DFT results

Crystal & Space group & Theory & Energy of mixing from TaB and VB in the Cmcm structure [meV/atom] \\
\hline
TaVB2 & Pm & RPA@r2SCAN & 27.24 \\